Within r2SCAN, monoclinic KRbSn2SO2 in C2/m is found to have a formation energy per atom of -1.33 eV atom⁻¹.
the (1 0 0) orthorhombic MnNi5 surface in Cmmm (3.5 Å thin film) was studied in vdW-DF-cx, where its magnetic moment per atom equals 1.23 μB per atom.
Within PBEsol, In substituting for Sn in BaSnO3 in Imma (1 in 6) is found to have an a-axis lattice constant of 5.863 Å, a lattice parameter b of 8.284 Å, a cell parameter along the c axis of 5.859 Å, an avg. dopant–NN distance (6 neighbors) of 2.135 Å and a per-atom volume change ΔV/V0 of 1.546 %.
orthorhombic URuB4 in Cmmm was studied in r2SCAN, where its DOS near EF (about ±0.4 eV) equals 0.830 states/eV per atom.